At the r2SCAN meta-GGA level, Al2NbO5 (#3) shows a volume of 11 Å³/atom.
According to r2SCAN meta-GGA, LiMn2Zn (#216) has a volume of 14 Å³/atom.
According to r2SCAN meta-GGA, LuMoO3 (Immm) has a volume of 13 Å³/atom.
At the r2SCAN meta-GGA level, Mn3FeC (#221) shows a volume of 12 Å³/atom.
According to r²SCAN+rVV10, WSbO5 (#119) has a volume of 15 Å³/atom.
According to r²SCAN+rVV10, CoAuSe2 (#166) (no spin) has a volume of 19 Å³/atom.
At the r2SCAN meta-GGA level, Ba3Zn3Bi4 (#220) shows a volume of 31 Å³/atom.
According to r²SCAN+rVV10, CoGeMoSe6 (#1) has a volume of 23 Å³/atom.